First-principles data

PW91 predicts that a freestanding sheet of Hf₂TiSe₆ (R3̄, rhombohedral) (layer count 2) (remark: doubtful) has a N(E) within ~0.2 eV of EF of 0.106 states/eV per atom.
LDA predicts that a (110)-oriented NiCuAl₂ surface (P4/mmm, tetragonal) (6.2 Å thick layer) has a N(E) within ~0.2 eV of EF of 0.414 states/eV per atom.